DFT results

In₄PdLa(110) surface in #63, d_slab = 4.4 Å by HSE06 hybrid DFT => E_vac − E_F 3.77 eV
SrPd2ZnAl in I-4m2, (100) surface, 4.2 Å film by r2SCAN+D3(BJ)-ATM => E_vac − E_F 3.41 eV